Simulation summary

At the PBEsol on HSE06 geometries level, interstitial H (charge -1; 3.7 Å into the amorphous HfO2 from the SiO2/HfO2 interface nearest the channel's lower face; nearest its centre are H at 0.0 Å, Hf at 2.0 Å and Hf at 2.2 Å) in a stack of HfO2/SiO2/Si(110) (remark: atoms' shifts narrowly missed their lab check; one small model of the interface; includes a wider rearrangement of the stack) shows a defect-induced Hf 4f core-level binding-energy shift without final-state effects, for an individual atom 2.0 Å from the defect centre of 0.27 eV, a defect-induced Hf 4f core-level binding-energy shift without final-state effects, for an individual atom 2.2 Å from the defect centre of -0.30 eV, a defect-induced O 1s core-level binding-energy shift without final-state effects, for an individual atom 2.4 Å from the defect centre of -0.15 eV, a defect-induced O 1s core-level binding-energy shift without final-state effects, for an individual atom 2.5 Å from the defect centre of -0.24 eV, a defect-induced O 1s core-level binding-energy shift without final-state effects, for an individual atom 2.6 Å from the defect centre of 0.10 eV and a defect-induced ΔEB(O 1s) (initial state, one atom 2.7 Å from the defect center, lower of 2 distinct values there) of -0.17 eV.